Computed values

crystal, symmetry, system, method, phonon thermal conductivity [W m-1 K-1], monoisotopic lattice thermal conductivity [W m-1 K-1], lattice contribution to the thermal conductivity with 100 nm grains [W m-1 K-1], phononic thermal diffusivity [mm²/s], volumetric specific heat at constant volume [MJ/(m³ K)], heat-capacity-weighted phonon–phonon linewidth in per cent of frequency
MnCrF5, C2/c, T = 300 K, r²SCAN+U, 2.0, 2.0, 1.9, 0.75, 2.67, 7.9